Simulation summary

[HSE06 + SOC] ordered CuInSe0.5S1.5 (C2), holes in the valence band: Seebeck coefficient α for a doping density of 1e+18/cm³ at room temperature = 577 μV K⁻¹, Seebeck coefficient α for a doping density of 1e+19/cm³ at room temperature = 381 μV K⁻¹, Seebeck coefficient α for a doping density of 1e+20/cm³ at room temperature = 198 μV K⁻¹, Seebeck coefficient α for a doping density of 1e+21/cm³ at room temperature = 67 μV K⁻¹
[HSE06 + SOC] Ag2GeS3 (Cc), conduction-band electrons: Seebeck coefficient α for a doping density of 1e+18/cm³ at room temperature = -287 μV K⁻¹, Seebeck coefficient α for a doping density of 1e+19/cm³ at room temperature = -117 μV K⁻¹, Seebeck coefficient α for a doping density of 1e+20/cm³ at room temperature = -32 μV K⁻¹
[HSE06 + SOC] Sr2Cu2O5 (Pbam), conduction-band electrons: Seebeck coefficient α for a doping density of 1e+18/cm³ at room temperature = -400 μV K⁻¹, Seebeck coefficient α for a doping density of 1e+19/cm³ at room temperature = -221 μV K⁻¹, Seebeck coefficient α for a doping density of 1e+20/cm³ at room temperature = -104 μV K⁻¹, Seebeck coefficient α for a doping density of 1e+21/cm³ at room temperature = -38 μV K⁻¹
[r2SCAN + SOC] Ba3P2S8 (P-3m1), holes in the valence band: Seebeck coefficient α for a doping density of 1e+18/cm³ at room temperature = 521 μV K⁻¹, Seebeck coefficient α for a doping density of 1e+19/cm³ at room temperature = 322 μV K⁻¹, Seebeck coefficient α for a doping density of 1e+20/cm³ at room temperature = 129 μV K⁻¹, Seebeck coefficient α for a doping density of 1e+21/cm³ at room temperature = 64 μV K⁻¹
[HSE06 + SOC] ordered Sn0.75Ge0.25Te (R3m), holes in the valence band: Seebeck coefficient α for a doping density of 1e+18/cm³ at room temperature = 259 μV K⁻¹, Seebeck coefficient α for a doping density of 1e+19/cm³ at room temperature = 104 μV K⁻¹, Seebeck coefficient α for a doping density of 1e+20/cm³ at room temperature = 92 μV K⁻¹
[HSE06 + SOC] ordered Hf0.5Ti0.5O2 (I41md), holes in the valence band: Seebeck coefficient α for a doping density of 1e+18/cm³ at room temperature = 581 μV K⁻¹, Seebeck coefficient α for a doping density of 1e+19/cm³ at room temperature = 383 μV K⁻¹, Seebeck coefficient α for a doping density of 1e+20/cm³ at room temperature = 194 μV K⁻¹, Seebeck coefficient α for a doping density of 1e+21/cm³ at room temperature = 58 μV K⁻¹
[r2SCAN + SOC] wurtzite-derived BeSiN2, conduction-band electrons: Seebeck coefficient α for a doping density of 1e+18/cm³ at room temperature = -461 μV K⁻¹, Seebeck coefficient α for a doping density of 1e+19/cm³ at room temperature = -267 μV K⁻¹, Seebeck coefficient α for a doping density of 1e+20/cm³ at room temperature = -101 μV K⁻¹, Seebeck coefficient α for a doping density of 1e+21/cm³ at room temperature = -47 μV K⁻¹
[r2SCAN + SOC] Sr2ZnAsN (P21/m), electrons (remark: The undoped crystal's own electrons and holes change the coefficient by 10 μV/K or more up to 10¹⁸ per cm³ at 900 K, and the second set's often at heavier doping and lower temperature too. Those values hang on the gap, and on giving electrons and holes the same relaxation time. r2SCAN usually makes a gap too narrow. HSE06 gives these bands a gap of 1.50 eV): Seebeck coefficient α for a doping density of 1e+18/cm³ at room temperature = -593 μV K⁻¹, Seebeck coefficient α for a doping density of 1e+19/cm³ at room temperature = -396 μV K⁻¹, Seebeck coefficient α for a doping density of 1e+20/cm³ at room temperature = -205 μV K⁻¹, Seebeck coefficient α for a doping density of 1e+21/cm³ at room temperature = -58 μV K⁻¹